DFT results

Q: What does HISS+SOC give for the (11-20) surface plane of In₄PAsSb₂ (P3m1) (6.6 Å thin film)?
A: The valence band maximum below the vacuum level is 5.47 eV.

Task: estimate the GAM result for Sr3Sn2GeF18 (R32).
Answer: volume 17.1 Å³ per atom

Task: estimate the DFT (r2SCAN) result for a neutral Sn-site vacancy (site 2 of 3) in Ba₂Au₃Sn₄Ge (P-4m2) (30-site supercell).
Answer: average outward relaxation of the first-neighbor shell around the defect 0.108 Å and largest displacement of a host atom 0.135 Å

Task: estimate the r2SCANh result for a neutral Y-site vacancy in InYAl₂N₄ (P3m1) (biaxially strained by +3% in the (0001) plane (ordered-cell indices), supercell of 32 atoms).
Answer: largest local spin magnetic moment μ_spin 0.540 μB

Q: What does DFT-LDA give for Te-site Br (next to 3 Ca, 1 La and 2 Y) in Ca₄LaY₃Te₈ (R-3m) (substituted fraction x = 1/16)?
A: The average DOS within approximately ±0.4 eV of the Fermi level is 0.452 states/eV per atom.

Q: What does r2SCAN+rVV10 give for Pd substituting for Cu (14-fold site) in Cu17In2 (R-3m) (1 in 34) (remark: doubtful: it includes the strain energy of another functional's geometry)?
A: The substitution energy is -0.67 eV.

Task: estimate the hybrid DFT (HSE06) result for the (0001) surface of TaCo2Ni (R-3m) (12.3 Å film).
Answer: magnetization M 0.42 μB per atom

Q: What does DFT (PBEsol) give for the (001) surface plane of La₃PAs₂ (Immm) (6.4 Å thin film)?
A: The calculated electronic band gap is 0.00 eV.

Q: What does hybrid DFT (HSE06) give for a neutral Ni-on-Ti antisite (site 2 of 2) in Ti₃Ni₄As₄ (I-42m) (33-site supercell) (remark: doubtful: the step to a band edge, which was taken from another method's bands, may not hold here)?
A: The calculated electronic gap between occupied and empty levels is 0.000 eV.

Task: estimate the DFT (r2SCAN) result for the (110) surface plane of scandium monotelluride (ScTe) (P4/nmm) (14.1 Å thin film).
Answer: average DOS within approximately ±0.2 eV of the Fermi level 0.576 states/eV per atom

Q: What does DFT (r2SCAN) give for Ti8Mn2Co3Rh3 (I4/mmm) (remark: doubtful: it includes the strain energy of another functional's geometry)?
A: The enthalpy of mixing ΔH_mix from the P4/mmm end members Ti₄MnRh₃ and Ti₄MnCo₃ is -37.11 meV/atom.

Task: estimate the HISS result for the (11-20) surface plane of BaNi₃ (R-3m) (4.1 Å thin film) (remark: doubtful: it includes the strain energy of another functional's geometry).
Answer: γ_surf 0.29 J/m²

Task: estimate the DFT (r2SCAN) result for the (110) surface plane of TiIr₄Al₅ (P4/mmm) (6.2 Å thin film).
Answer: γ_surf 2.16 J/m²

Task: estimate the r2SCAN+rVV10 result for the (100) surface plane of Sr₂PbGe₂ (Cmmm) (4.0 Å thin film).
Answer: electron work function 3.48 eV

Q: What does TASK give for Mg substituting for Zn in TiAu3Zn2 (P4/mmm) (1 in 8) (remark: doubtful)?
A: The net spin magnetic moment per cell is 5.229 μB.

Task: estimate the r2SCAN+D3(BJ) result for O-site As in AgNCO (P2₁/m) (substituted fraction x = 1/8).
Answer: lattice parameter a 3.845 Å, b lattice parameter 5.892 Å, lattice parameter c 5.729 Å, mean shortest interatomic distance from the doping site 1.847 Å and volumetric strain based on volume per atom 4.060 %